Within HSE, Ni4AgSe8 [F-43m] (+1.6% uniaxial strain along [111]) is found to have a volume of 20.3 Å³ per atom.
Mn2Co4AlSn [R-3m] was studied in r²SCAN, where its volume equals 12.3 Å³ per atom.
Within HSE, Zr₂Ni₄GaSb [P3̄m1] (+2% uniaxial strain parallel to [11̄00]) is found to have a volume of 15.1 Å³ per atom.
Within PET-MAD-S 1.6 (machine-learned potential), In3Ga3Sb2As4 [P3m1] is found to have a volume of 27.7 Å³ per atom.
K₂PbCl₄ [C2/m] (ε_biax = +0.8% in the (001) plane) was studied in PET-OMAD-S (machine-learned potential), where its volume equals 31.0 Å³ per atom.
Within PET-MAD-S 1.6 (machine-learned potential), HfZr₄N₅ [I4/mmm] (ε_biax = -1.2% in the (001) plane) is found to have a volume of 11.8 Å³ per atom.
Sr₂ScAuO₆ [Fm3̄m] (under 6 GPa) was studied in HSE, where its volume equals 12.5 Å³ per atom.
Within r2SCAN+SOC, La₂HfO₂ [I4/mmm] is found to have a volume of 25.6 Å³ per atom.
TaVSi [P4/nmm] was studied in GGA-PBEsol, where its volume equals 14.4 Å³ per atom.
Ag₃AlGa₂S₆ [P31m] (67% unlike-species pairs, P31m ordering) was studied in r²SCAN, where its volume equals 18.7 Å³ per atom.
YSn₂ [P6/mmm] was studied in SCAN, where its volume equals 26.6 Å³ per atom.
Within rev-vdW-DF2, PtGe₆Se₃Te₄ [R3m] is found to have a volume of 24.7 Å³ per atom.